Compound & Symmetry & Method & Volume [Å³ per atom] \\
\hline
TiPtSi & F$\bar{4}$3m, #216 & DFT (PBE) & 17.1 \\